Simulation summary

| compound | case | functional | remark | result |
|---|---|---|---|---|
| elementary step CH3C(CH)CH2* + * → CH3CCH* + CH2* on Cu(111) | - | optB88-vdW//rev-vdW-DF2 | the same calculation in rev-vdW-DF2 missed its lab check | activation barrier from the adsorbed reactant 1.53 eV |
| reaction cyclo[CH(SiCl2)CHCHCHCH]* → (Cp)* + SiCl2* on Sc/Si-terminated ScSi(010) (axes c < a < b) | - | r²SCAN+rVV10//rev-vdW-DF2 | the same calculation in rev-vdW-DF2 missed its lab check; the program warned about an electronic state; the saddle is mainly another motion than the bond's breaking; further bonds break past the saddle | activation barrier from the adsorbed reactant 0.45 eV |
| Br–H bond cleavage in adsorbed HBr, leaving Br* and H*, on tetragonal MoSi2(112) with Si termination | - | optB88-vdW//rev-vdW-DF2 | the same calculation in rev-vdW-DF2 missed its lab check | activation barrier from the adsorbed reactant 0.04 eV; energy of the transition state relative to the gas-phase reactant -0.30 eV |
| decomposition of adsorbed Sc(CH3)Br2 to adsorbed ScBr2 and adsorbed CH3 on Al/Sc-terminated Al3Sc(111) | - | RPBE//rev-vdW-DF2 | - | activation barrier from the adsorbed reactant 0.61 eV |
| elementary step CH3CO* + * → CH3* + CO* on Ru(0001) | - | rev-vdW-DF2 | this method missed its lab check | activation barrier from the adsorbed reactant 0.88 eV |
| surface reaction SiH2CH3* → SiHCH3* + H* on the Ni-terminated δ-Ni2Si(100) surface (axes b < a < c) | - | rev-vdW-DF2 | this method missed its lab check; the top lies below the separated reactants or products | activation barrier from the adsorbed reactant 0.35 eV |
| the reaction Al(CH3)I* → Al(CH3)* + I* on Al-terminated θ-CuAl2(001) | - | optB88-vdW//rev-vdW-DF2 | the same calculation in rev-vdW-DF2 missed its lab check; the top lies below the separated reactants or products | activation barrier from the adsorbed reactant 0.31 eV |
| bond-breaking step that turns adsorbed CH2CHCH2 into adsorbed CH2CHCH plus hydrogen adatom on Ni/Si-terminated NiSi(111) | - | RPBE//rev-vdW-DF2 | the barrier may be too low, as DFT didn't follow the whole path | activation barrier from the adsorbed reactant 1.39 eV |
| the reaction SiClF* → SiCl* + F* on Ru/Si-terminated CsCl-type RuSi(110) | - | r²SCAN+rVV10//rev-vdW-DF2 | the same calculation in rev-vdW-DF2 missed its lab check | activation barrier from the adsorbed reactant 0.86 eV |
| TiBr* → Ti* + Br* step on the mixed N–Ti-terminated TiN(100) slab | - | rev-vdW-DF2 | this method missed its lab check | activation barrier from the adsorbed reactant 0.97 eV |
| the reaction CH3OH* → CH2OH* + H* on Rh(111) precovered with 3.0 CH2CHCH2 per nm² | 1.01 nm² cell | r²SCAN+rVV10//rev-vdW-DF2 | the same calculation in rev-vdW-DF2 missed its lab check on clean surfaces' barriers; the slab's lower magnetic state isn't used | activation barrier from the adsorbed reactant 0.62 eV; reverse activation barrier from the separately adsorbed products 0.87 eV |
| reaction Al(CH3CH(CH2)CH3)(CH2CHCH2)* → Al(CH3CH(CH2)CH3)* + CH2CHCH2* on Al/Rh-terminated RhAl(110) | - | rev-vdW-DF2 | this method missed its lab check | activation barrier from the adsorbed reactant 0.19 eV |
| AlH3Br(ads) → AlH2Br(ads) + H(ads) on the Mo(110) surface | - | optB88-vdW//rev-vdW-DF2 | the same calculation in rev-vdW-DF2 missed its lab check; a bond is so stretched that an adsorbate may be little more than its pieces | activation barrier from the adsorbed reactant 0.06 eV |
| HCHO* dissociation to CH2* and O* on the Mo/N termination of β-Mo2N(001) | - | RPBE//rev-vdW-DF2 | - | activation barrier from the adsorbed reactant 0.96 eV; energy of the transition state relative to the gas-phase reactant -0.41 eV |
| reaction SiBr2Cl* → SiBr2* + Cl* on Si-terminated ZrSi2(021) (axes c < a < b) | - | optB88-vdW//rev-vdW-DF2 | the same calculation in rev-vdW-DF2 missed its lab check; the saddle has no imaginary mode on a rigid slab; the surface itself rearranges | activation barrier from the adsorbed reactant 0.55 eV |
| surface reaction SiH2Cl2_ad → SiH2Cl_ad + Cl_ad on Si-precovered, Si-terminated C54-TiSi2(111) (8.8 Si_ad nm⁻²) | in-plane cell area 1.36 nm² | RPBE//rev-vdW-DF2 | the reactant is unbound in this method, so this means little | activation barrier from the adsorbed reactant 0.99 eV |
| fragmentation Ta(NH2)Cl5(a) → TaCl5(a) + NH2(a) on (10-11)-oriented ε-TaN with nitrogen termination | - | RPBE//rev-vdW-DF2 | further bonds break past the saddle | activation barrier from the adsorbed reactant 0.11 eV |
| cleavage of hydrogen from surface-bound Si3H8, with SiH3SiHSiH3 and H both staying adsorbed, on TaSi2(10-12) terminated by silicon | - | r²SCAN+rVV10//rev-vdW-DF2 | the same calculation in rev-vdW-DF2 missed its lab check; the barrier may be too low, as DFT didn't follow the whole path; it probably has a faster way to split | activation barrier from the adsorbed reactant 0.29 eV; energy of the transition state relative to the gas-phase reactant -0.94 eV |
| Pt(111): cyclo[CH(CH3)CH2CH2CH2CH2]* → cyclo[C(CH3)CH2CH2CH2CH2]* + H* | - | optB88-vdW//rev-vdW-DF2 | the same calculation in rev-vdW-DF2 missed its lab check | activation barrier from the adsorbed reactant 0.89 eV; energy of the transition state relative to the gas-phase reactant 0.00 eV |
| the reaction HF* → F* + H* on Si-terminated MnP-type RhSi(011) (axes b < a < c) | - | RPBE//rev-vdW-DF2 | - | activation barrier from the adsorbed reactant 0.26 eV; energy of the transition state relative to the gas-phase reactant 0.15 eV |
| the reaction Si(CH3)2(OC(CH3)(CHC(CH3)(O)))* → Si(CH3)(OC(CH3)(CHC(CH3)(O)))* + CH3* on Ir(111) | - | rev-vdW-DF2 | this method missed its lab check | activation barrier from the adsorbed reactant 0.27 eV |
| cleavage of adsorbed cyclo[CH(SiCl3)CHCHCHCH] into adsorbed cyclopentadienyl and adsorbed SiCl3 on the Si-terminated CoSi2(111) surface | - | optB88-vdW//rev-vdW-DF2 | the same calculation in rev-vdW-DF2 missed its lab check | activation barrier from the adsorbed reactant 1.32 eV; energy of the transition state relative to the gas-phase reactant 0.47 eV |
| Al(C2H5)3I* -> Al(C2H5)3* + I* on γ-TiAl(110) with Al termination | - | RPBE//rev-vdW-DF2 | only an estimate, as no saddle converged; further bonds break past the saddle | activation barrier from the adsorbed reactant 0.45 eV |
| the reaction HF* → F* + H* on Si-terminated tetragonal WSi2(112) | - | optB88-vdW//rev-vdW-DF2 | the same calculation in rev-vdW-DF2 missed its lab check | activation barrier from the adsorbed reactant 0.38 eV; energy of the transition state relative to the gas-phase reactant 0.11 eV |
| cleavage of fluorine from surface-bound CH3F, with CH3 and F both staying adsorbed, on Al3Ta(110) terminated by aluminum | - | r²SCAN+rVV10//rev-vdW-DF2 | the same calculation in rev-vdW-DF2 missed its lab check | activation barrier from the adsorbed reactant 0.52 eV; energy of the transition state relative to the gas-phase reactant 0.20 eV |
| SiH2OC(CH3)(CHC(CH3)(O))(ads) → SiHOC(CH3)(CHC(CH3)(O))(ads) + H(ads) on Ni(111) | - | r²SCAN+rVV10//rev-vdW-DF2 | the same calculation in rev-vdW-DF2 missed its lab check | activation barrier from the adsorbed reactant 0.03 eV |
| reaction cyclo[CH2CH2CH2CHCH2CH2CHCH]* → cod* + H* on Al/Ir-terminated IrAl(110) | cod: 1,5-cyclooctadiene | rev-vdW-DF2 | this method missed its lab check; the barrier may be too low, as DFT didn't follow the whole path | activation barrier from the adsorbed reactant 0.66 eV |
| bond-breaking step that turns adsorbed CH3CH(CH3)CH3 into adsorbed CH3CH(CH2)CH3 plus hydrogen adatom on Al/Co-terminated CoAl(110) | - | rev-vdW-DF2 | this method missed its lab check | activation barrier from the adsorbed reactant 0.69 eV; energy of the transition state relative to the gas-phase reactant 0.22 eV |
| SiCl2N(C(CH3)(NCH(CH3)2))(CH(CH3)2)* → iPr-amd* + SiCl2* on the Co/Si-terminated CoSi(100) surface | iPr-amd: N,N'-diisopropylacetamidinate | optB88-vdW//rev-vdW-DF2 | the same calculation in rev-vdW-DF2 missed its lab check | activation barrier from the adsorbed reactant 0.20 eV |
| the reaction SiCl2CH3* → CH3* + SiCl2* on Si-terminated NbSi2(10-12) | - | RPBE//rev-vdW-DF2 | - | activation barrier from the adsorbed reactant 1.11 eV |
| the reaction Pt(cyclo[CCHCHCHCH])* → Pt* + cyclo[CCHCHCHCH]* on Si-terminated PtSi(011) (axes b < a < c) | - | optB88-vdW//rev-vdW-DF2 | the same calculation in rev-vdW-DF2 missed its lab check; the saddle has no imaginary mode on a rigid slab | activation barrier from the adsorbed reactant 0.76 eV |